Simulation summary

CaIr₂O₆ (space group Pnma, #62) was studied in r²SCAN, where its rms displacement at 298 K (O, a) equals 0.077 Å, its rms displacement at 298 K (O, b) equals 0.073 Å and its rms displacement at 298 K (O, c) equals 0.075 Å.